Simulation summary

FeSi2 (I4/mmm, #139) by PBEsol => density of electronic states g(E) within roughly 0.2 eV on either side of the Fermi level 0.860 states/eV per atom, mean magnitude of the group velocity on the Fermi surface 2.711 10⁵ m/s, spin polarization near the Fermi level -48.51 %, largest atomic spin magnetic moment 0.534 μB, total energy with respect to the Cmce structure 283.3 meV per atom
TiCuB (R3m, #160) by r²SCAN => density of electronic states g(E) within roughly 0.2 eV on either side of the Fermi level 0.501 states/eV per atom, total energy with respect to the P-3m1 structure 6.73 meV per atom
TaWAs2 (Imm2) by BEEF-vdW => density of electronic states g(E) within roughly 0.2 eV on either side of the Fermi level 0.457 states/eV per atom
ErZrBi (P4/nmm), at 6 GPa by PBEsol (remark: doubtful: the cells may be in different spin or electronic states, so their differences needn't come from the stated change) => density of electronic states g(E) within roughly 0.2 eV on either side of the Fermi level 3.289 states/eV per atom, spin polarization near the Fermi level -79.23 %, largest atomic spin magnetic moment 2.438 μB
Mg2Pt4B (Cmmm, #65), at 6 GPa by WC => density of electronic states g(E) within roughly 0.2 eV on either side of the Fermi level 0.292 states/eV per atom
MgLa2FeO6 (C2/m) by SCAN => density of electronic states g(E) within roughly 0.2 eV on either side of the Fermi level 0.413 states/eV per atom, spin polarization near the Fermi level -100 %, largest atomic spin magnetic moment 1.661 μB
Ta7Ni (I4/mmm, #139) by PBEsol => density of electronic states g(E) within roughly 0.2 eV on either side of the Fermi level 0.726 states/eV per atom
CoSn2 (I4/mcm, #140), +2% strain applied along the [100] axis by r²SCAN => density of electronic states g(E) within roughly 0.2 eV on either side of the Fermi level 0.447 states/eV per atom, E_strained − E_unstrained 4.306 meV per atom, uniaxial stress (tension positive) 3.904 GPa
CuMo8 (I4/mmm, #139) by r²SCAN => density of electronic states g(E) within roughly 0.2 eV on either side of the Fermi level 0.740 states/eV per atom
Ru3Ga2B2 (Cmmm, #65) by LDA => density of electronic states g(E) within roughly 0.2 eV on either side of the Fermi level 0.460 states/eV per atom
Mg (I4/mmm, #139) by r²SCAN+rVV10 => density of electronic states g(E) within roughly 0.2 eV on either side of the Fermi level 0.385 states/eV per atom, mean magnitude of the group velocity on the Fermi surface 10.62 10⁵ m/s, C11 35.39 GPa, C12 43.68 GPa, C13 37.42 GPa, C33 54.85 GPa
gamma-MnS (P63mc), at 1.5 GPa by PBEsol+SOC (remark: not the ground state) => density of electronic states g(E) within roughly 0.2 eV on either side of the Fermi level 0.577 states/eV per atom, largest atomic spin magnetic moment 4.210 μB, largest absolute orbital contribution to an atom's magnetic moment 0.006 μB [experiment: MnS (wurtzite, P63mc) at ambient pressure: ordered moment = 5 μB (for Mn)]
Nb3Te2 (I4/mmm, #139) by rev-vdW-DF2 => density of electronic states g(E) within roughly 0.2 eV on either side of the Fermi level 0.498 states/eV per atom, VRH shear modulus G 32.76 GPa, isotropic Young's modulus in the Voigt–Reuss–Hill (VRH) scheme 83.97 GPa, C11 202.6 GPa, C12 66.70 GPa, C13 22.22 GPa
Ge6Si3C (R3m) by PBEsol => density of electronic states g(E) within roughly 0.2 eV on either side of the Fermi level 0.058 states/eV per atom
ordered AlP0.2As0.8 (R-3m, #166), ε = +3.6% along [0001], all other strain components zero by r²SCAN+D3(BJ) => density of electronic states g(E) within roughly 0.2 eV on either side of the Fermi level 0.319 states/eV per atom
AgCu2GaTe4 (I-42m, #121) by AM05 => density of electronic states g(E) within roughly 0.2 eV on either side of the Fermi level 0.619 states/eV per atom
TiSTe (P3m1, #156), +3.6% (0001) biaxial strain by LDA => density of electronic states g(E) within roughly 0.2 eV on either side of the Fermi level 0.511 states/eV per atom
ordered PbTe0.5Se0.5 (P4/mmm, #123), using the Ba2TeSe cell parameters by r²SCAN => density of electronic states g(E) within roughly 0.2 eV on either side of the Fermi level 0.414 states/eV per atom, mean magnitude of the group velocity on the Fermi surface 3.091 10⁵ m/s
Hf3FeRh2 (P4/mmm, #123), +2.4% biaxial strain parallel to (001), zero out-of-plane strain by MS-B86bl => density of electronic states g(E) within roughly 0.2 eV on either side of the Fermi level 0.709 states/eV per atom, spin polarization near the Fermi level 22.24 %, largest atomic spin magnetic moment 1.424 μB
WAl5 (R32, #155), -1% (10-10) biaxial strain by r²SCAN+SOC => density of electronic states g(E) within roughly 0.2 eV on either side of the Fermi level 0.245 states/eV per atom, E_strained − E_unstrained 2.969 meV per atom, ⟨σ_∥⟩ (tension positive) -3.170 GPa
HfTaGe (I4/mmm, #139) by r²SCAN-L => density of electronic states g(E) within roughly 0.2 eV on either side of the Fermi level 0.434 states/eV per atom
TiW6Al (R-3m, #166) by HSE06 => density of electronic states g(E) within roughly 0.2 eV on either side of the Fermi level 0.605 states/eV per atom, VRH shear modulus G 95.42 GPa, isotropic Young's modulus in the Voigt–Reuss–Hill (VRH) scheme 255.8 GPa, C11 417.5 GPa, C12 212.7 GPa, C13 172.6 GPa
Re2MoTe6 (C2/m, #12), at 2 GPa by r²SCAN+rVV10 => density of electronic states g(E) within roughly 0.2 eV on either side of the Fermi level 0.525 states/eV per atom
MoMnIr6 (P-6m2, #187) by r²SCAN (remark: not the ground state) => density of electronic states g(E) within roughly 0.2 eV on either side of the Fermi level 0.717 states/eV per atom, spin polarization near the Fermi level 45.30 %, largest atomic spin magnetic moment 3.530 μB